Calculated properties

Formula	Symmetry	Functional	Average distance from Au to its 12 nearest neighbors [Å]
monoclinic ordered Mg2.5Zn2.5Au	Pm, monoclinic	GGA-PBEsol	2.856